Simulation summary

## Zn and Si co-doped wurtzite AlN (8.33% and 8.33% of cation sites, respectively), stress-free, Al₄₀Zn₄Si₄N₄₈ SQS supercell, one configuration
LDA results
basal-plane static dielectric constant at fixed strain: 8.45
static dielectric constant along c at fixed strain: 9.94

## Lu-doped m-Hf₀.₅Zr₀.₅O₂ (P21/c), 6.25 cat% Lu, with 1.56% compensating O vacancies, in-plane lattice fixed to the polar phase's (001) plane at -2% biaxial strain, most stable orientation of this phase, one Hf₁₅Zr₁₅Lu₂O₆₃ special quasirandom structure
r2SCAN+rVV10 results
effective CN of Lu: 6.3
mean interatomic distance from Lu to its bonded neighbors: 2.183 Å
effective CN of Hf: 6.6
mean interatomic distance from Hf to its bonded neighbors: 2.107 Å
effective CN of Zr: 6.6
mean interatomic distance from Zr to its bonded neighbors: 2.120 Å

## wurtzite BeO in P63mc, B on Be's site, charge +1, no free-carrier scattering, 1e20 defects/cm³
HSE06 (partly with r2SCAN force constants) + T-matrix and Boltzmann transport results
remark: the same calculation in r2SCAN missed its lab check on dopants that give free carriers; the defect's scattering is probably a little low
in-plane (⊥ c) lattice thermal conductivity at room temperature: 277 W/m·K
lattice thermal conductivity along the c axis at room temperature: 271 W/m·K

## β-silicon nitride in No. 176, carbon interstitial defect (Cᵢ), defect charge +1, C1 point symmetry
r2SCAN results
minimum C-N bond distance at the defect site: 1.362 Å
total magnetic moment (spin contribution): 1 Bohr magnetons

## fluorinated α-Al2O3(1-102), with 8.2 terminal F and 8.2 bridging F per nm², etch step *AlF3 + HCl(g) → *AlF3-Cl + H (on 1 O) (HCl splitting its H-Cl bond), A_cell = 1.22 nm²
r2SCAN+rVV10 results
remark: the saddle covers only a later part of the step; the surface is metastable, as it has a lower form
ZPE correction to the activation energy from the adsorbed state: -0.02 eV
zero-point energy difference, transition state minus isolated reactants: 0.03 eV

## amorphous In-Ga-Zn oxide (In:Ga:Zn = 3:1:1)
r2SCAN results
remark: a learned potential made the glass
O coordination number distribution, CN = 2: 0 %
O coordination number distribution, CN = 3: 41 %
O coordination number distribution, CN = 4: 58 %
O coordination number distribution, CN = 5: 1 %

## silicon (111), monolayer chlorine-terminated (one Cl per top Si atom), after 5.2 Cl per nm² are replaced by fluorine, 1.15 nm² slab cell
HSE06//r2SCAN+rVV10 results
remark: r2SCAN+rVV10 missed its lab check on level shifts
vacuum potential energy step change from the unmodified surface, relative to the deep-slab potential: 0.50 eV

## gas-phase dissociative ionization e⁻ + MoO(OMe) → Mo(OMe)⁺ + O + 2 e⁻
ωB97M-V//ωB97X-D3(BJ) results
remark: not checked against measurements
Eth (thermochemical, 0 K): 13.71 eV

## Al substitution for Si at the (113) TB of C54 TiSi₂, substituting on the most open Si site, one solute atom per 0.72 nm², with a the shortest axis and c the longest
r2SCAN results
remark: not checked against measurements
segregation energy relative to a substitutional site in bulk TiSi₂ (negative = favorable segregation): -0.69 eV

## the gas-phase dissociative electron attachment e⁻ + Ir(C5Me5)(C2H4) → Ir(C2H4) + C5Me5⁻
B2GP-PLYP-D3(BJ)//ωB97X-D3(BJ) results
remark: not checked against measurements
Eth (thermochemical, 0 K): 3.09 eV

## In-Ga-Zn oxide (amorphous, 4:2:3 metal atomic ratio), In atom (bonded to 6 O; 3.00 Å from the defect) at interstitial H (charge -1; as a hydroxyl; nearest metals In at 2.3 Å, Zn at 2.5 Å, In at 2.6 Å, Zn at 2.8 Å and In at 2.9 Å)
LAK on r2SCAN geometries results
remark: such values missed their lab check, which had only other elements; a learned potential made the glass; metals trap two of the electrons, and in HSE06 such forms are almost never as stable as charge +1; includes a lasting rearrangement of the glass; the sign means little, as η is near 1
¹¹⁵In nuclear quadrupole coupling constant (C_Q): 167 MHz

## fcc rhodium (111) with a clean, smooth surface, slab supercell with a 100 Å² surface area per side
PBEsol + Boltzmann transport results
remark: the same calculation in r2SCAN missed its lab check
surface diffuseness 1 − p (0 = fully specular): 0.623
Δρ·d per surface, thick-film limit: 3.25 μΩ cm nm
complement of the specularity parameter, 1 - p, before structural relaxation (0 for specular scattering): 0.623
surface-scattering contribution to the resistivity–thickness product per surface, thick-film limit, for fully diffuse scattering (p = 0): 5.22 μΩ cm nm

## amorphous SiO₂ surface bearing 4.1 OH groups per nm², reaction O-H* + RuCp2 → O-Ru(C5H5)* + CpH (RuCp2 = bis(cyclopentadienyl)ruthenium) at a full inhibitor layer of butylphosphonic acid (bound by BuPO3H2 + OH* → PC4H10O3* + H2O; 3.4 per nm²), less one molecule per cell,, 1.45 nm² periodic slab, gas held at 10 Pa
transition-state theory on r2SCAN+rVV10 results
remark: not checked against measurements; an unconfirmed saddle; one patch of a glass that a learned potential made; the slab has a lower form; with estimated vibrations
log10 of the attempt frequency for reaction from the adsorbed state in s⁻¹ at 250 °C: 11.6
log10 k_fwd (k_fwd in s⁻¹, adsorbed reactant) at 250 °C: -10.2

## bare W(110) surface, reaction Mo(NtBu)2(NMe2)2 → Mo(NtBu)(NMe2)2* + NtBu* (Mo(NtBu)2(NMe2)2 = bis(tert-butylimido)bis(dimethylamido)molybdenum) at a full inhibitor layer of acetylacetone (enol) (bound by Hacac → C5H7O2* + ½ H2; 2.7 per nm²), less one molecule per cell,, in-plane cell area 1.48 nm²
r2SCAN+rVV10 results
remark: the inhibitors move aside, over an unknown barrier
Bader charge on the reacting Mo atom in the transition state: 1.76 e
Bader charge on the reacting N atom in the transition state: -1.28 e

## bare AlN (10-10) substrate, Si atom (in C3H9Si; bonded to 3 C, and to N of the surface) of the adsorbed product of the step SiMe3(NMe2) → SiMe3* + NMe2*, surface concentration Γ = 1.08 nm⁻²
r2SCAN+rVV10 results
remark: the product may have lower forms
smallest bond length d(Si–C): 1.87 Å
maximum Si–C bond length: 1.95 Å
Si–N bond length to the surface: 1.77 Å
height h above the top non-H atom of the adsorbate-free slab: 1.9 Å

## PCl₃(ads) on bare monoclinic-phase ZrO₂(-111), coverage 0.75 per nm², reacted: split into PCl2 (on O and Zr) and Cl (on Zr), 1 P-Cl bond opened
RPBE-D3//r2SCAN+rVV10 results
remark: not checked against measurements; other products may be lower
energy of reactive adsorption from the gas phase, negative for exothermic adsorption: -2.28 eV

## reaction Mo(PhMe)2(g) + 3 NH3(g) → Mo(s) + 11/2 C2H4(g) + 3 HCN(g)
r2SCAN+rVV10//rev-vdW-DF2 results
remark: this method missed its lab check, putting depositions too far uphill
electronic energy change of the reaction, ΔE: 8.06 eV
ΔG_rxn (200 °C, each gas at 1 bar): 3.63 eV
ΔG_rxn (300 °C, each gas at 1 bar): 2.82 eV
ΔG_rxn (400 °C, each gas at 1 bar): 2.02 eV

## (100) HfF₄ with one additional HfF₄ unit, added Hf atom (originally bonded to 6 F) carrying 1 Me2amd (the surface has 1 F fewer; Me2amd = N,N'-dimethylacetamidinate), 1.52 nm² slab cell
r2SCAN+rVV10 results
Hf Bader charge: 2.79 e
summed ligand Bader charge: -0.44 e
outward relaxation of the Hf atom: 0.12 Å
shortest Hf-surface bond distance, d_min: 2.11 Å
remaining surface coordination of the Hf atom, ligands excluded: 4

## the reaction Al(acac)Cl2* → AlCl2* + acac* on Al/Sc-terminated Al3Sc(111), acac: acetylacetonate
RPBE//rev-vdW-DF2 results
remark: this method puts whole depositions too far uphill
surface reaction energy ΔE, each adsorbate in its own cell: -0.03 eV

## short-circuited W(110)/Hf₀.₅Zr₀.₅O₂(001)/W(110) capacitor with a polar Pca2_1 film, 6 cation layers thick, ordered alloy, bcc W strained to match the film, abrupt interfaces, single domain, polarization referenced to cubic fluorite
RPBE on r2SCAN+rVV10 geometries results
remark: not checked against measurements; the film is so thin that its interfaces distort its middle
electric field in the film perpendicular to the interfaces (positive in the polarisation direction): 1.9 MV/cm

## polar Pca2₁ ZrO₂ containing Sr on 3.12% of cation sites together with compensating O-site vacancies on 1.56% of O sites, (111) film, εxx = εyy = -2%, single SQS cell (Zr₃₁SrO₆₃)
LDA results
remark: not checked against measurements
computed electronic band gap (counting any defect levels): 3.51 eV

## Sn-doped, O-deficient polar orthorhombic Pca2_1 Hf₀.₅Zr₀.₅O₂ with Sn on 6.25% of cation sites and uncompensated vacancies on 1.56% of O sites, stress-free, Hf₁₅Zr₁₅Sn₂O₆₃ SQS supercell, one configuration
r2SCAN+rVV10 results
remark: not checked against measurements
orientationally averaged static dielectric constant, clamped cell: 23.3
average high-frequency dielectric constant ε∞: 4.98
static dielectric constant along the long a axis at fixed strain: 20.3
εb at fixed strain (static): 24.6
static dielectric constant along the polar c axis at fixed strain: 25.1

## gas-phase reaction Ir(allyl)(cod) → Ir(cod) + allyl, cod: 1,5-cyclooctadiene
CCSD(T)//PBE0-D3(BJ) results
remark: not checked against measurements; the program warned about an electronic state
DH_298 (bond dissociation enthalpy): 386.0 kJ/mol

## SiO₂ film on the Si(001) substrate in model 3, Si atom (bonded to 2 O at 1.64 to 1.65 Å and 2 Si at 2.32 to 2.34 Å; 0.7 Å from the defect's centre; 0.9 Å into the Si from the interface) at a regular Si-Si bond with added H (charge 0; spin moment 1 μB; 0.5 Å into the Si from the interface) in a stack
r2SCAN ΔSCF on HSE06 geometries results
remark: atoms' shifts narrowly missed their lab check; one small model of the interface; the mean of any spin-split line; the passivant doesn't stay bonded at the defect; the named bond stays whole, and another breaks; the frozen core made Si's shifts 12% too large in test molecules
ΔEB(Si 2p) referenced to the mean EB inside the Si without the defect: 1.79 eV

## a Si dangling bond (backed by two N and one O) near the interface of Si4O5N2 on Si(001), 1.9 Å into the amorphous Si4O5N2 from interface 1, total charge 0, reaction: Si-H + NH3 → Si-NH2 + H2
RPBE results
remark: one path at one site in one model; a route with other bond changes is lower; an end point may not be fully relaxed; more than one step, with one saddle converged; the path dips below its start; not checked against measurements
energy barrier from the initial state to the transition state: 2.35 eV

## the reaction NbI4* → NbI3* + I* on Si-terminated NbSi2(10-12)
harmonic transition-state theory on RPBE//rev-vdW-DF2 results
remark: the surface itself rearranges
log10 kf(200 °C) in s⁻¹: 10.4
log10 kf(300 °C) in s⁻¹: 10.8
log10 kf(400 °C) in s⁻¹: 11.1
log10(k_rev/s⁻¹) at 300 °C, per site at unit coverages: 5.1

## gallium nitride (GaN), hydrogen–iron complex (Hᵢ–Fe_Ga), charge 0, Cs symmetry, atom: the defect's H, with 1 N and 1 Fe as neighbours
r2SCAN results
∠N–H–Fe: 180 °

## gaseous GaH3(OMe2), name: (dimethyl ether)trihydridogallium
r2SCAN-D4//ωB97X-D3(BJ) results
remark: not checked against measurements
ionisation energy (vertical): 9.65 eV
adiabatic ionization potential: 8.72 eV

## Ru(CH₃NC(CH₂)NCH₃)(ads) on Ru(10-11)
optB88-vdW//rev-vdW-DF2 results
remark: the same calculation in rev-vdW-DF2 missed its lab check
formation energy relative to Ru(s), CH₄(g), NH₃(g) and H₂(g): 3.39 eV

## O vacancy with 2 added F atoms near the amorphous SiO₂/amorphous InGaZnO₄ interface, 3.1 Å into the a-InGaZnO₄ from interface 2
r2SCAN results
remark: one site in one model; a lower structure may be missing; not checked against measurements
defect passivation energy, F₂ molecule reference, mid-gap Fermi level of amorphous InGaZnO₄ (negative = energy released): -6.64 eV
passivation reaction energy using 2 HF as the source and giving off H₂ (negative for exothermic), with EF at mid-gap of amorphous InGaZnO₄: -1.01 eV

## one H2 molecule on free-standing monolayer 1H-WSe2 with two Se vacancies, one in each face and as close as they can be, in the van der Waals well
r2SCAN+rVV10 results
remark: the molecule can also react with the sheet
distance between the center of mass and the sheet midplane: 3.83 Å
lateral center-of-mass offset from the defect center: 0.00 Å
acute angle between the molecule's axis and the sheet's normal: 1 degrees
atoms-in-molecules (AIM) net charge of the molecule: -0.01 e
nearest H–W distance (H in the molecule, W in the sheet): 3.82 Å
nearest H–Se distance (H in the molecule, Se in the sheet): 3.64 Å

## neutral Cu atom interacting with a neutral Kr atom in vacuum, pair energy minus the sum of the isolated-atom energies, lowest state found
scalar-relativistic LDA results
remark: not checked against measurements
pair potential V(r) at r = 1.2 Å: 42.61 eV
pair potential V(r) at r = 1.3 Å: 27.00 eV
pair potential V(r) at r = 1.4 Å: 16.96 eV
pair potential V(r) at r = 1.5 Å: 10.50 eV
pair potential V(r) at r = 1.6 Å: 6.373 eV
pair potential V(r) at r = 1.8 Å: 2.135 eV